DFT results

Task: estimate the HSE06 hybrid DFT result for Rb2Ag2HfSe4 in C222.
Answer: theoretical VBM–CBM gap 2.56 eV

Task: estimate the r2SCAN meta-GGA result for orthorhombic U3O7 in Immm (remark: the magnetic order is undecided).
Answer: highest magnetic moment on any atom 1.25 Bohr magnetons, saturation magnetisation μ_0M_s 0.40 T, magnitude of the spin polarization at the Fermi level 100 % and energy of the lowest non-ferromagnetic order relative to the ferromagnetic state 0.0 meV per magnetic atom

Q: What does r2SCAN meta-GGA give for orthorhombic CsRbSr2Br6 in Immm?
A: The volume per atom is 40.4 Å3/atom.

Task: estimate the r2SCAN+rVV10 result for spinel Lu2MgSe4.
Answer: compression modulus 61 GPa

Task: estimate the DFT (PBE) result for tetragonal GaAlN2 in I-42d.
Answer: volume per atom 11.2 Å3/atom

Task: estimate the r2SCAN+U result for monoclinic Fe3Ga3O8 in C2/m.
Answer: magnetization M 0.00 Bohr magnetons per atom

Q: What does DFT (PBE) give for monoclinic Rb3WN3 in C2/m?
A: The theoretical VBM–CBM gap is 1.03 eV.

Task: estimate the r2SCAN+U result for cubic KMo2F7 in Fm-3m.
Answer: magnetization M 0.00 Bohr magnetons per atom